{"compound": "K₄LiCuAsSb", "space_group": "Cm, monoclinic", "method": "hybrid DFT (HSE06)", "energy of mixing from K4Cu2AsSb and K4Li2AsSb in the Amm2 structure [meV/atom]": -6.202}